Calculated properties

Within r2SCAN, the (105) surface of Ba$_{2}$Cu$_{6}$P$_{5}$ (space group I4/mmm, No. 139) is found to have a surface energy σ of 0.72 J m-2.
The (30-32) surface of YbPtIn (space group P-62m, No. 189) was studied in r2SCAN, where its surface energy σ equals 1.08 J m-2.
The (102) surface of SrCaSn (space group Pnma, No. 62) was studied in r2SCAN, where its surface energy σ equals 0.73 J m-2.
Within r2SCAN, the (131) surface of FeCoB (space group Fmmm, No. 69) is found to have a surface energy σ of 2.56 J m-2.
The (10-14) surface of MgVO$_{2}$ (space group R-3m, No. 166) was studied in r2SCAN+U, where its surface energy σ equals 1.26 J m-2.
The (20-21) surface of NbMnSi (space group P-62m, No. 189) was studied in r2SCAN, where its surface energy σ equals 2.34 J m-2.
The (150) surface of Fe$_{5}$Co (space group Cmmm, No. 65) was studied in r2SCAN, where its surface energy σ equals 2.66 J m-2.
Within r2SCAN, the (332) surface of Pm4Si3 (space group I-43d) is found to have a surface energy σ of 1.24 J m-2.
The (010) surface of Mn$_{12}$Fe$_{17}$ (space group Fmm2, No. 42) was studied in r2SCAN, where its surface energy σ equals 1.68 J m-2.
The (11-22) surface of PbSb2O6-type CaSb2O6 (space group P-31m) was studied in r2SCAN, where its surface energy σ equals 1.17 J m-2.
The (10-17) surface of pilsenite (Bi4Te3) (space group R-3m) was studied in r2SCAN+D4, where its surface energy σ equals 0.39 J m-2.
Within r2SCAN, the (010) surface of NaPb$_{2}$S$_{3}$ (space group Immm, No. 71) is found to have a surface energy σ of 0.31 J m-2.
The (100) surface of triclinic DCPA (space group P1, No. 1) was studied in r2SCAN, where its surface energy σ equals 0.65 J m-2.
Within r2SCAN, the (111) surface of Cs$_{2}$CoF$_{5}$ (space group P4/mmm, No. 123) is found to have a surface energy σ of 0.27 J m-2.
The (110) surface of tetragonal InTe (space group I4/mcm) was studied in r2SCAN (remark: may be polar), where its surface energy σ equals 0.38 J m-2.
Within r2SCAN+U, the (102) surface of Ba$_{4}$FeNbO$_{8}$ (space group P2$_{1}$/c, No. 14) is found to have a surface energy σ of 0.67 J m-2.
The (211) surface of LaFe9Si4 (space group I4/mcm) was studied in r2SCAN, where its surface energy σ equals 1.96 J m-2.
Within r2SCAN, the (110) surface of TiV$_{5}$ (space group C2/m, No. 12) is found to have a surface energy σ of 2.44 J m-2.
Within r2SCAN, the (111) surface of lanthanum zirconium oxide (space group Fd-3m, No. 227) (remark: may be polar) is found to have a surface energy σ of 1.49 J m-2.
Within r2SCAN, the (510) surface of Ti$_{5}$O$_{2}$ (space group C2/c, No. 15) is found to have a surface energy σ of 1.98 J m-2.
Within r2SCAN, the (110) surface of Mg$_{3}$Fe$_{20}$B$_{6}$ (space group Fm-3m, No. 225) is found to have a surface energy σ of 2.36 J m-2.
The (112) surface of Sr$_{3}$Au$_{8}$ (space group Immm, No. 71) was studied in r2SCAN, where its surface energy σ equals 0.66 J m-2.
Within r2SCAN, the (110) surface of Rb$_{2}$HgSnSe$_{4}$ (space group I-42m, No. 121) (remark: may be polar) is found to have a surface energy σ of 0.69 J m-2.
Within r2SCAN, the (103) surface of Hf$_{2}$Zn (space group I4/mmm, No. 139) is found to have a surface energy σ of 1.91 J m-2.
Within r2SCAN, the (100) surface of Zn4BeS5 (space group I-4m2) is found to have a surface energy σ of 0.55 J m-2.
Within r2SCAN, the (010) surface of ThCo2Ni3 (space group Cmmm) is found to have a surface energy σ of 1.94 J m-2.
The (211) surface of V2RuB2 (space group P4/mbm) was studied in r2SCAN, where its surface energy σ equals 3.02 J m-2.
Within r2SCAN, the (001) surface of Co5SiB2 (space group I4/mcm) is found to have a surface energy σ of 2.39 J m-2.
The (001) surface of YTiSi (space group P4/nmm, No. 129) was studied in r2SCAN, where its surface energy σ equals 0.83 J m-2.
Within r2SCAN, the (116) surface of D023 MnPd$_{3}$ (space group I4/mmm, No. 139) is found to have a surface energy σ of 1.66 J m-2.
The (11-21) surface of Mn$_{6}$Si$_{2}$B (space group P-62m, No. 189) was studied in r2SCAN, where its surface energy σ equals 1.91 J m-2.
The (111) surface of TbMgCo$_{4}$ (space group F-43m, No. 216) was studied in r2SCAN, where its surface energy σ equals 1.62 J m-2.